Computed values

Q: What does r2SCAN give for the recoil ejection of F from the surface of F,H-passivated GaN(10-10) (1 F per outermost Ga, 1 H per outermost N) (primary knock-on atom F in the topmost position, 1 F–Ga bond to the slab, directed along the normal toward vacuum, 0.99 nm² cell, 0 K)?
A: The length of the F-Ga bond anchoring it to the surface prior to recoil is 1.78 angstrom, the Bader charge on the kicked F atom before the kick is -0.74 e and the average Bader charge on the bonded Ga neighbours prior to recoil is 1.74 e.